Simulation summary

[LAK on r2SCAN geometries] amorphous InGaZnO4 (cooled at 3 K/ps), O atom (bonded to 2 In, 1 Ga and 1 Zn; 3.05 Å from the defect) at an O vacancy (charge +2; the missing O was bonded to 1 In and 2 Ga; nearest metals Ga at 2.2 Å, In at 2.5 Å, Ga at 2.7 Å, Ga at 3.2 Å and In at 3.7 Å) (remark: such values missed their lab check; a learned potential made the glass; includes a lasting rearrangement of the glass; the sign means little, as η is near 1): C_Q(¹⁷O) = 2.70 MHz